[B3LYP-D4/C-PCM with no outer waters] [Ga(C3H5O3)(H2O)4]²⁺ complex in water, octahedral, singlet, ligand bound by 1 alcohol OH and 1 carboxyl O, protonated at coordinated alcohol O; ligand, in any protonation state: L-lactate: r(Ga–O_carboxyl) = 1.913 angstrom, bond length from Ga to the ligand's alcohol OH = 2.017 Å, d_min(Ga–OH2) = 1.996 angstrom, maximum Ga–O(water) bond length = 2.022 angstrom
[B3LYP-D4/C-PCM with no outer waters] [Ga(C3H5NO2S)(H2O)3]+ in aqueous media, octahedral, singlet, ligand bound by 1 amine N, 1 carboxyl O and 1 thiol S; ligand, in any protonation state: L-cysteinate: r(Ga–O_carboxyl) = 2.013 angstrom, gallium–amine nitrogen bond length = 2.085 angstrom, bond length from Ga to the ligand's thiol S = 2.316 Å, d_min(Ga–OH2) = 2.059 angstrom, maximum Ga–O(water) bond length = 2.075 angstrom
[B3LYP-D4/C-PCM with no outer waters] [Ga(C2H3O2)(OH)(H2O)4]+ in aqueous media, octahedral, singlet, ligand bound by 1 carboxyl O; ligand, in any protonation state: acetate: r(Ga–O_carboxyl) = 1.957 angstrom, Ga–OH distance = 1.855 angstrom, d_min(Ga–OH2) = 2.024 angstrom, maximum Ga–O(water) bond length = 2.087 angstrom